Simulation summary

ordered Zn$_{2}$Ga$_{0.5}$Al$_{0.5}$ (space group P6$_{3}$/mmc) by PBEsol => formation energy 0.04 eV per atom
chalcopyrite manganese silicon phosphide by r2SCAN+rVV10 => formation energy -0.38 eV per atom
Pd$_{3}$Cd$_{4}$Ga (space group I4/mcm) by r2SCAN => formation energy -0.37 eV per atom
Mg$_{2}$PdSb (space group Fm$\bar{3}$m) by PBEsol => formation energy -0.36 eV per atom
V6RhGa (space group Pm-3) by r2SCAN => formation energy -0.31 eV per atom
boron thiophosphate (space group I222) by HSE06+D3 => formation energy -0.35 eV per atom
Li5AuN2 (space group C2/m) by r2SCAN => formation energy -0.44 eV per atom
SrAl$_{2}$Se$_{4}$ (space group Cccm) by r2SCAN => formation energy -1.48 eV per atom
CdCrSe$_{2}$ (space group I2$_{1}$2$_{1}$2$_{1}$) by r2SCAN => formation energy -0.61 eV per atom
La4NiN4 (space group I4/mmm) by r2SCAN => formation energy -1.37 eV per atom
SrTa2O6 (space group Pbam) by r2SCAN => formation energy -3.27 eV per atom
1T-platinum diselenide by r2SCAN+rVV10 => formation energy -0.44 eV per atom